Simulation summary

## V$_{9}$S$_{8}$(001) slab (space group P1, #1), V$_{2}$S$_{2}$-terminated, with 2 S beneath, from the bulk band edges
HSE06 results
electron affinity: 3.94 eV

## K2HgCl4·H2O (space group Pbam), (001) surface, ending in K2Cl2 over HgO, from the bulk band edges
r2SCAN results
electron affinity: 3.03 eV

## Sr$_{3}$SbP(001) slab (space group Pnma, #62), terminated by 2 Sr, with Sr beneath, from the bulk band edges
HSE06 results
electron affinity: 1.63 eV

## Cu$_{2}$BeGeS$_{4}$(001) slab (space group I$\bar{4}$2m, #121), terminated by a half-occupied layer of Cu, with 2 S beneath, from the bulk band edges
r2SCAN results
electron affinity: 3.82 eV

## pyrochlore Nd$_{2}$Pt$_{2}$O$_{7}$(331) slab, O-terminated, with O and Nd$_{3}$PtO$_{4}$ beneath, from the bulk band edges
r2SCAN results
remark: 4f levels left out
electron affinity: 3.76 eV

## Rb$_{2}$TeSe$_{2}$(010) slab (space group Cmc2$_{1}$, #36), Rb-terminated, with Rb and 2 Se beneath, from the bulk band edges
HSE06 results
electron affinity: 2.05 eV

## SnGeTe$_{2}$(100) slab (space group Pnma, #62), terminated by a half-occupied layer of Te, with Ge, Sn, a half-occupied layer of Te, 2 Te, Sn, Ge, Ge, Sn, 2 Te and 2 Te beneath, from the bulk band edges
r²SCAN+rVV10 results
electron affinity: 4.53 eV

## Ba2Ag2CoO2Se2 (space group I4/mmm), (103) surface, ending in BaAg over OSe2, from the bulk band edges
r2SCAN results
electron affinity: 2.50 eV

## Gd$_{4}$Zr$_{3}$O$_{12}$(1$\bar{2}$0) slab (space group P$\bar{1}$, #2), O-terminated, with O and 2 O beneath, from the bulk band edges
r2SCAN results
electron affinity: 1.80 eV

## double perovskite Sr$_{2}$NiUO$_{6}$(001) slab, terminated by a half-occupied layer of Sr$_{2}$O$_{2}$, with 2 O beneath, from the bulk band edges
r²SCAN+U results
electron affinity: 1.80 eV

## Th2O(PO4)2 (space group Cmce), (100) surface, ending in 2 O over Th2O5P2, from the bulk band edges
r2SCAN results
electron affinity: 1.69 eV

## GaTaO4 (space group C2/m), (001) surface, ending in O over O and GaO, from the bulk band edges
r2SCAN results
electron affinity: 3.04 eV

## Cu2GaAlSe2S2 (space group C2), (11-1) surface, ending in S over Ga, from the bulk band edges
r2SCAN results
electron affinity: 4.09 eV

## cubic antiperovskite Ca$_{3}$BiN(100) slab, terminated by a half-occupied layer of Ca$_{2}$N, with CaBi beneath, from the bulk band edges
HSE06 results
electron affinity: 1.30 eV

## cubic RbCdF$_{3}$(110) slab (space group Pm$\bar{3}$m, #221), terminated by a half-occupied layer of F, with RbCdF beneath, from the bulk band edges
r2SCAN results
electron affinity: 3.56 eV

## Al$_{4}$Sb$_{3}$As(110) slab (space group P$\bar{4}$3m, #215), Al-terminated, with 2 Sb beneath, from the bulk band edges
r²SCAN+rVV10 results
electron affinity: 4.05 eV

## Na5Al3F14 (space group P4/mnc), (100) surface, ending in half a plane of F over 2 Na, from the bulk band edges
r2SCAN results
electron affinity: -0.02 eV

## IrF$_{5}$(100) slab (space group C2/c, #15), F-terminated, with F and IrF beneath, from the bulk band edges
r²SCAN+rVV10 results
electron affinity: 8.25 eV

## monoclinic fergusonite-type HoNbO$_{4}$(110) slab, HoO-terminated, with O beneath, from the bulk band edges
r2SCAN results
remark: 4f levels left out
electron affinity: 1.61 eV

## BaCu$_{2}$SnSeS$_{3}$(110) slab (space group P1, #1), SeS-terminated, with Cu beneath, from the bulk band edges
HSE06 results
electron affinity: 3.90 eV

## SmH$_{3}$(10$\bar{1}$1) slab (space group P$\bar{3}$c1, #165), terminated by 2 H, with H and Sm beneath, from the bulk band edges
r2SCAN results
remark: 4f levels left out
electron affinity: 4.02 eV

## TiWO$_{4}$(111) slab (space group Cmmm, #65), terminated by 2 O, with TiW beneath, from the bulk band edges
r²SCAN+U results
electron affinity: 4.34 eV

## Mg$_{2}$TeSe(110) slab (space group I$\bar{4}$2d, #122), Mg-terminated, with TeSe beneath, from the bulk band edges
HSE06 results
electron affinity: 3.20 eV

## zavaritskite (BiOF) (space group P4/nmm), (100) surface, ending in BiOF over BiOF, from the bulk band edges
HSE06 results
electron affinity: 1.65 eV

## monoclinic TbMoO4F(010) surface (space group P21/c, monoclinic), O-terminated, with O beneath, from the bulk band edges
r2SCAN results
remark: 4f levels left out
electron affinity: 4.97 eV

## Cu$_{2}$AlBS$_{4}$(101) slab (space group I$\bar{4}$, #82), S-terminated, with B, S and Al beneath, from the bulk band edges
r2SCAN results
electron affinity: 3.59 eV

## Ti3Ni4Sb4 (space group I-42m), (001) surface, ending in TiSb2 over 2 Ni, from the bulk band edges
HSE06 results
electron affinity: 4.21 eV

## In$_{3}$GaSb$_{4}$(110) slab (space group I$\bar{4}$2m, #121), InGaSb$_{2}$-terminated, with Sb beneath, from the bulk band edges
HSE06 results
electron affinity: 4.41 eV

## ZrSe$_{3}$(10$\bar{1}$) slab (space group P2$_{1}$/m, #11), terminated by a half-occupied layer of Se, with Zr, a half-occupied layer of Se and Se beneath, from the bulk band edges
r²SCAN+rVV10 results
electron affinity: 4.66 eV

## Sr$_{9}$Cu$_{2}$Zn$_{4}$O$_{14}$(100) slab (space group C2/m, #12), O-terminated, with SrO$_{2}$ beneath, from the bulk band edges
r2SCAN results
electron affinity: 1.21 eV

## SrFe3O(PO4)3 (space group P21/m), (100) surface, ending in O over 2 O, from the bulk band edges
r²SCAN+U results
electron affinity: 5.34 eV

## CaBiO$_{3}$(10$\bar{1}$7) slab (space group R3, #146), CaO-terminated, with O beneath, from the bulk band edges
r2SCAN results
electron affinity: 4.41 eV